Simulation summary

- C4 Hf2 Si1 Ti1 (#156): MACE-MPA-0+D3(BJ) (machine-learned potential) (remark: doubtful: it relaxed to a cell whose proportions differ from the given one's by over 8%) shear modulus (VRH average) 21.46 GPa, Young's modulus E in the Hill approximation 61.51 GPa, elastic constant C11 214.3 GPa, elastic constant C12 190.9 GPa, elastic constant C13 115.0 GPa, elastic constant C33 164.9 GPa